With transition-state theory on r²SCAN+rVV10, we obtain for one NH3 molecule in low-density non-crystalline SiO$_{2}$ (diffusion bottleneck of a single cell, in an Si9O9 ring, centered 2.26 Å from the closest atom of the guest-free glass, closest contact d(H–O) = 2.16 Å) (remark: not checked against measurements; the glass is a bond-switching model; may hold only below about 10^2 Pa; a lower path may be missing; uncertain by an order of magnitude or more; a real film may be far more permeable) a log10 permeability coefficient (mol m⁻¹ s⁻¹ Pa⁻¹) for that cell at 25 °C, dilute gas of -19.7.